Simulation summary

GeH3⁺ + F dissociation channel of the isolated, rearranged GeH3F⁺ ion by ωB97M-V//ωB97X-D3(BJ) (remark: not checked against measurements) → dissociation energy at 0 K 3.18 eV
gas-phase dissociation ZrCl3(OMe)⁺ → ZrCl2(OMe)⁺ + Cl by ωB97M-V//ωB97X-D3(BJ) (remark: not checked against measurements) → dissociation energy at 0 K 1.60 eV
gas-phase dissociation WF5(NEt2)⁻ → WF4(NEt2) + F⁻ by ωB97M-V//ωB97X-D3(BJ) (remark: not checked against measurements) → dissociation energy at 0 K 3.69 eV
YCl3 + H2O⁺ product channel in the gas-phase dissociation of YCl3(OH2)⁺ by ωB97M-V//ωB97X-D3(BJ) (remark: not checked against measurements) → dissociation energy at 0 K 3.63 eV
gas-phase bond cleavage in TiOI2⁻ yielding TiI2 + O⁻ by ωB97M-V//ωB97X-D3(BJ) (remark: not checked against measurements; unsure, as CCSD(T) disagrees) → dissociation energy at 0 K 7.70 eV
gas-phase bond cleavage in OsO3F⁻ yielding OsO2F + O⁻ by ωB97M-V//ωB97X-D3(BJ) (remark: not checked against measurements) → dissociation energy at 0 K 5.32 eV
bond cleavage in isolated W(CO)5(PH3)⁻ giving W(CO)4(PH3)⁻ + CO by ωB97M-V//ωB97X-D3(BJ) (remark: not checked against measurements; the ion is at best metastable) → dissociation energy at 0 K 0.59 eV
dissociation of gaseous CClBr2⁺ into CClBr and Br⁺ by ωB97M-V//ωB97X-D3(BJ) (remark: not checked against measurements) → dissociation energy at 0 K 6.04 eV
bond cleavage in isolated Ni(CO)3(PF3)⁻ giving Ni(CO)2(PF3)⁻ + CO by ωB97M-V//ωB97X-D3(BJ) (remark: not checked against measurements) → dissociation energy at 0 K 0.07 eV
the gas-phase dissociation SiH2(NCO)⁺ → SiH(NCO)⁺ + H by ωB97M-V//ωB97X-D3(BJ) (remark: not checked against measurements) → dissociation energy at 0 K 3.75 eV
gas-phase reaction SnH3⁻ → SnH2⁻ + H by ωB97M-V//ωB97X-D3(BJ) (remark: not checked against measurements) → dissociation energy at 0 K 2.76 eV
gas-phase dissociation RhCp(CO)(OH2)⁺ → RhCp(OH2) + CO⁺ by ωB97M-V//ωB97X-D3(BJ) (remark: not checked against measurements) → dissociation energy at 0 K 9.89 eV
gas-phase dissociation PhCOOH⁺ → Ph + HOCO⁺, parent molecule: benzoic acid by ωB97M-V//ωB97X-D3(BJ) (remark: not checked against measurements) → dissociation energy at 0 K 3.34 eV
the gas-phase dissociation Mo(NtBu)(OH)2⁻ → Mo(NtBu)(OH) + OH⁻ by ωB97M-V//ωB97X-D3(BJ) (remark: not checked against measurements) → dissociation energy at 0 K 3.49 eV
gas-phase dissociation Cl2O⁻ (much stretched) → ClO + Cl⁻ by ωB97M-V//ωB97X-D3(BJ) (remark: not checked against measurements) → dissociation energy at 0 K 0.36 eV
gas-phase bond cleavage in Mo(O)HCl⁻ yielding MoHCl + O⁻ by ωB97M-V//ωB97X-D3(BJ) (remark: not checked against measurements; unsure, as CCSD(T) disagrees) → dissociation energy at 0 K 6.84 eV
the gas-phase dissociation TaH2Cl2⁺ → TaHCl2 + H⁺ by ωB97M-V//ωB97X-D3(BJ) (remark: not checked against measurements) → dissociation energy at 0 K 8.68 eV
the gas-phase dissociation TaS⁺ → Ta + S⁺ by ωB97M-V//ωB97X-D3(BJ) (remark: not checked against measurements; includes a large, rough spin-orbit shift; a ground state's spin is unsure; an atom's spin-orbit lowering may be too small) → dissociation energy at 0 K 7.98 eV
the gas-phase dissociation SiMeCl⁻ → SiCl⁻ + CH3 by ωB97M-V//ωB97X-D3(BJ) (remark: not checked against measurements) → dissociation energy at 0 K 2.81 eV
gas-phase dissociation [(CuCl)2]⁺ → CuCl⁺ + CuCl by ωB97M-V//ωB97X-D3(BJ) (remark: not checked against measurements) → dissociation energy at 0 K 3.23 eV
gas-phase dissociation Al(acac)3⁻ → Al(acac)2 + acac⁻, acac: acetylacetonato by ωB97M-V//ωB97X-D3(BJ) (remark: not checked against measurements) → dissociation energy at 0 K 1.89 eV
gas-phase bond cleavage in GeCl3Br⁻ yielding GeCl2Br + Cl⁻ by ωB97M-V//ωB97X-D3(BJ) (remark: not checked against measurements) → dissociation energy at 0 K 2.21 eV
gas-phase dissociation In(O)Me⁻ → InO + CH3⁻ by ωB97M-V//ωB97X-D3(BJ) (remark: not checked against measurements) → dissociation energy at 0 K 2.89 eV
gas-phase cleavage of the parent ion SiFBr3⁺ into the fragment ion SiBr3⁺ and atomic F by ωB97M-V//ωB97X-D3(BJ) (remark: not checked against measurements) → dissociation energy at 0 K 3.38 eV